Calculations on Sn2NiSr (Cmcm) with r2SCAN+rVV10 yield a bulk modulus of 67 GPa.
Calculations on ScZr3N2 (P63/mmc) with r²SCAN yield a density of 5.93 g/cm³, an energy above competing phases of 125 meV/atom and a cohesive energy of 6.41 eV/atom.